Task: estimate the r2SCAN result for orthorhombic AlZnCa in #44.
Answer: density of states within about 0.2 eV of the Fermi level 0.380 states/eV per atom

Task: estimate the PBEsol+U result for neutral interstitial F in cubic FeTl₂LiF₆ in #225 (supercell size: 30 atoms).
Answer: net spin moment of the cell 14 μB and largest spin moment on one atom 4.233 μB

Task: estimate the HSE06 result for monoclinic SnCdAsSb(010) in #9 (9.0 Å thick film).
Answer: electron affinity 4.11 eV

Q: What does r2SCAN give for trigonal CuPd₂Sc₃(101̄0) in #164 (11.9 Å thick film)?
A: The mean distance to the nearest neighbour is 2.718 Å, the distance between the film's outermost nuclei is 10.59 Å and the shortest distance between two atoms is 2.606 Å.

In experiments on undoped MoBaO4 (scheelite, I41/a), the optical gap is 4.47 eV (powder, ball-milled 30 min at 850 rpm, crystallite size 27 nm, UV-Vis absorption).
Q: What does HSE06 give for a Mg dopant on a Mo site in scheelite-type MoBaO₄ (on 1 of 4 sublattice sites) (remark: doubtful: the result may owe much to the strain of another method's geometry)?
A: The calculated widest gap near the Fermi level is 2.382 eV, the calculated gap between filled and empty levels is 2.382 eV, the net spin moment of the cell is 2 μB and the largest spin moment on one atom is 0.500 μB.

Task: estimate the r2SCAN+D4 result for trigonal Na₆OTe₂(101̄0) in #164 (17.6 Å thick film).
Answer: electron affinity 2.91 eV

Task: estimate the HSE06 result for tetragonal CuAu₄(100) in #87 (12.8 Å thick film).
Answer: work function 4.87 eV

Task: estimate the MS-B86bl result for tetragonal BiSc₂O₂(101) in #139 (7.0 Å thick film) (remark: doubtful).
Answer: density of states within about 0.2 eV of the Fermi level 0.207 states/eV per atom

Q: What does HSE06 give for a Sc dopant on a Hf site (13-fold site) in hexagonal Sn₂RhHf₆ in #189 (on 1 of 18 sublattice sites)?
A: The density of states within about 0.4 eV of the Fermi level is 0.602 states/eV per atom.

Q: What does TASK give for triclinic Ta₂Mg₂O₇ in #2?
A: The mean electron effective mass is 1.61 m_e.

Task: estimate the HSEsol result for Mg2Ni3Si in R-3m.
Answer: density of states within about 0.4 eV of the Fermi level 0.268 states/eV per atom

Task: estimate the HISS result for hexagonal SnZrScC in #187.
Answer: density of states within about 0.4 eV of the Fermi level 0.285 states/eV per atom

Q: What does v2-sregTM give for B2 AlRu in #221?
A: The density of states within about 0.4 eV of the Fermi level is 0.761 states/eV per atom.

Q: What does mTASK give for cubic MnRb₂I₆(111) in #225 (19.2 Å thick film)?
A: The net magnetic moment is 0.33 μB/atom.

Task: estimate the PET-OMAD-S+D3(BJ) (machine-learned potential) result for a sheet of AsSeCl in P3m1 (1 layer).
Answer: cleavage energy 0.45 J/m2

Q: What does MACE-MPA-0+D3(BJ) (machine-learned potential) give for monoclinic GaAlCa₂As₂O₂ in #8?
A: The bulk modulus is 73 GPa.

Task: estimate the r2SCAN result for Hf2Au3 in I4/mmm.
Answer: volume 18.8 Å³/atom

Q: What does PBEsol give for a neutral vacancy on the Mn sublattice in cotunnite-type MnF₂ in #62 (supercell size: 24 atoms) (remark: not the ground state)?
A: The net spin moment of the cell is 33 μB and the largest spin moment on one atom is 4.305 μB.

Task: estimate the LAK result for a neutral vacancy on the F sublattice in kononovite (MgNaSO₄F) (supercell size: 32 atoms).
Answer: calculated widest gap near the Fermi level 3.889 eV and calculated gap between filled and empty levels 1.337 eV

Task: estimate the r2SCAN result for neutral antisite Hf on the Zr sublattice (site 2 of 2) in hexagonal Zr₆HfSc in #187 (supercell size: 24 atoms).
Answer: mean outward shift of the defect site's first shell of neighbours -0.010 Å and largest shift of a host atom 0.012 Å

Q: What does HSE06 give for a Mg dopant on a Zn site (next to 1 Pd and 2 Zn) in monoclinic Zn₄Pd₂Ba₃ in #12 (on 1 of 12 sublattice sites)?
A: The substitution energy is 0.34 eV.

Task: estimate the HSE06 result for a Sb dopant on a Si site (site 3 of 10) in monoclinic Si₅C in #8 (on 1 of 30 sublattice sites).
Answer: density of states within about 0.4 eV of the Fermi level 0.093 states/eV per atom

Task: estimate the PET-OMat-S (machine-learned potential) result for monoclinic TiNb₅C₆ in #12.
Answer: lowest optical phonon at the zone centre (negative if imaginary) 119.7 cm⁻¹

Q: What does r2SCAN+D4+SOC give for Au3Zn in P-6m2 (remark: doubtful)?
A: The density of states within about 0.4 eV of the Fermi level is 0.375 states/eV per atom.